First-principles data

## HfZrTiSe₆ in #149
optB88-vdW results
remark: without LO-TO splitting
top zone-centre optical mode: 248 1/cm

## LaScGa₂ in #123, +1% axial strain along [001] at fixed cross-section
HSE results
remark: without LO-TO splitting
top zone-centre optical mode: 201 1/cm

## YScCu₂ in #123
HSEsol results
remark: without LO-TO splitting
top zone-centre optical mode: 215 1/cm

## MgCd3S4 in R3m, -4.5% biaxial strain in the (10-10) plane, other dimensions held
PET-OMAD-S (machine-learned potential) results
remark: without LO-TO splitting
top zone-centre optical mode: 406 1/cm